r²SCAN+rVV10 gives Bi2O2Te in I4/mmm a formation energy E_f of the most favorable swap defect between two different elements of 3.07 eV.
r²SCAN gives Al17O21N3 in P1 a r2SCAN-calculated ε_inf of 3.18.
a hydrogen-like model (on r²SCAN's band mass) predicts that a Cl substitutional on Te in Cd2OTe in I-42d (remark: a hydrogen-like estimate) has a defect donor level below the conduction band edge of 0.01 eV and a deepest defect level measured from the nearest band edge of 0.01 eV.
RPBE gives a tetragonal silver thiogallate(110) slab (remark: relaxed again to a volume 9% larger than its try's) an Ead of C using RPBE of 4.42 eV.
the study of a defect (r²SCAN, against HSE06's band edges) gives a Li substitutional on Zn in β-zinc diphosphide a defect formation energy for a midgap Fermi level, minimized over the allowed atomic chemical potentials of 0.34 eV.
r²SCAN predicts that a RhNb31N32(210) slab in Pm-3m (remark: perhaps lowered by a distortion) has a surface energy σ of 1.48 J m⁻².
r²SCAN+U gives Ti2VO4 in Fdd2 a volume of 10.6 Å3/atom.
r²SCAN gives Mg3Al2Ge3O12 in Ia-3d a D_calc of 4.41 g cm⁻³, an energy relative to competing phases of 36 meV atom⁻¹ and a cohesive energy of the solid of 5.46 eV/atom.
r²SCAN predicts that half-Heusler LiInSn has a D_calc of 5.28 g cm⁻³, an energy relative to competing phases of 36 meV atom⁻¹, a cohesive energy of the solid of 2.68 eV/atom and a density of states at the Fermi level of 0.04 per eV per atom.
r²SCAN+rVV10 gives CaPt2Zn2 in I4/mmm a shear elastic modulus of 39 GPa and an E-modulus of 105 GPa.
r²SCAN gives TiMoN2 in P-6m2 a volume of 9.8 Å3/atom.
r²SCAN gives Sc5NbN6 in C2/m a volume of 11.1 Å3/atom.